DFT results

AM05 gives a sheet of SnZnSSe (remark: doubtful) a valence band maximum below the vacuum level of 5.62 eV.